First-principles data

Formula  Symmetry  System  Method  Remark  Result
Zr on W's site in amorphous W36Si14N50  -  mean over sites  r2SCAN meta-GGA  a learned potential made the glass  Bader effective charge of Zr, positive for electron loss 1.99 e; Bader region volume of the Zr atom 12.3 Å3; magnetic moment of Zr 0 μ_B; shortest interatomic distance from Zr 2.12 Å
monoclinic ZrO2  P21/c  Nb on Zr's site next to Si on Zr's site, charge +1  r2SCAN meta-GGA  -  q_Bader(Zr) for one atom 4.0 Å from the defect center 2.67 e; q_Bader(Zr) for one atom 4.5 Å from the defect center 2.66 e; q_Bader(Zr) for one atom 4.7 Å from the defect center 2.67 e
clean Ge(100)-p(2×2) surface with asymmetric dimers  -  Zr atom (bonded to 4 N, and to 2 Ge of the surface) of intact adsorbed Zr(NMe2)4, adsorbate coverage of 0.78 per nm²  r2SCAN on r2SCAN+rVV10 geometries  less sure, as electrons probably drifted into a level that the hole pulls down  Bader charge on Zr in the core-hole state, including the charge of the hole 2.03 e; Bader electron gain ΔN of the adsorbate in response to core ionization (overestimates the transferred charge) 0.64
bare monoclinic HfO2(001)  -  Zr atom (bonded to 4 Cl, and to 2 O of the surface) of intact adsorbed ZrCl4, coverage 0.95 per nm²  r2SCAN on r2SCAN+rVV10 geometries  the surface is metastable, as it has a lower form; partly dissociated, with a bond stretched by over 18%; a bond of the surface opens  Q_Bader of Zr (ground state) 2.48 e; Bader charge on Zr in the core-hole state, including the charge of the hole 2.44 e; Bader electron gain ΔN of the adsorbate in response to core ionization (overestimates the transferred charge) 0.47
NbB2  P6/mmm  Zr migration by the vacancy mechanism, on Nb's site, paired with a vacancy of Nb  r2SCAN meta-GGA  -  zirconium Bader net charge in the minimum-energy state 1.67 e; magnetic moment of Zr in the lowest-energy state 0 μ_B; relaxation volume in the lowest-energy state -1.8 Å3; closest Zr-B contact in the lowest-energy structure 2.46 Å; closest Zr-Nb contact in the lowest-energy structure 3.11 Å
Zr at an Ti site in a-Ti38B25N37  -  mean of the per-site values  r2SCAN meta-GGA  a learned potential made the glass  Bader effective charge of Zr, positive for electron loss 1.90 e; Bader region volume of the Zr atom 12.1 Å3; magnetic moment of Zr 0 μ_B; shortest interatomic distance from Zr 2.11 Å
ZrSiO4  I41/amd  vacancy of O next to interstitial H, charge -3, atom: Zr with 1 H at 1.89 Å, 6 O at 2.22 to 2.75 Å, 1 Si at 2.58 Å and 1 Zr at 3.07 Å, 1.5 Å from the defect  r2SCAN meta-GGA  -  QTAIM atomic charge of Zr in the ground state 1.93 e; change in Zr Bader charge relative to the perfect crystal -0.82 e
HfZrO4  Pc  C on O's site next to La on Hf's site, polar orthorhombic phase, Hf and Zr in alternate (001) planes, charge +1, on the O site with 2 Hf at 2.12 to 2.24 Å and 2 Zr at 2.15 to 2.26 Å, atom: Zr with 6 O at 2.04 to 2.22 Å and 1 C at 2.36 Å, 2.4 Å from the defect  r2SCAN meta-GGA  -  QTAIM atomic charge of Zr in the ground state 2.56 e; change in Zr Bader charge relative to the perfect crystal -0.11 e